Calculated properties

Crystal  System  Theory  Remark  Distance from the attacked Si to the molecule's S [Å]
fluorosilicate glass (SiOF) with 7% F (modelled as Si36F8O68)  reaction Si-F + H2S → Si-SH + HF of one molecule with one Si-F bond, at one 1.58 Å bond picked as typical, with the attacked Si bonded to F at 1.58, O at 1.60, O at 1.60 and O at 1.62 Å, and the leaving F to 1 Si, in the product  r²SCAN+rVV10  the glass is a bond-switching model  2.10